First-principles data

Formula & System & Theory & Remark & Result \\
\hline
arsenic vacancy (V_As) close to the interface of gallium-terminated GaAs(001) with HfO₂ & 4.7 Å into the GaAs from interface 1, the upper cation-terminated (001) face of GaAs against HfO₂, site bonded to 4 Ga & HISS & one site in one model; a metastable level in HSE06; the defect moves or rebonds away from this site; not converged with the cell's size; the same calculation in HSE06 missed its lab check & ε(-1/-2) − E_VBM, GaAs 1.50 eV; ε(-2/-3) − E_VBM, GaAs 0.88 eV \\
O_i near Al₂O₃/Ga-terminated GaAs(001) & 1.0 Å into the amorphous Al2O3 from interface 2, the lower cation-terminated (001) face of GaAs against Al2O3, bonded to 1 Al + 2 Ga at charge +2, bonded to 1 Al + 2 Ga at charge -2 & HISS & one site in one model; includes a wider rearrangement of the stack; the defect moves or rebonds away from this site; not converged with the cell's size; its depth differs with its charge; the same calculation in HSE06 missed its lab check & ε(+2/0) − E_VBM, GaAs 0.21 eV \\